Computed values

Within HSE06@PBE, a (100)-oriented surface of Al₂GaInN₄ in I-4 (9.2 Å film) is found to have an electron affinity (EA) of 4.11 eV.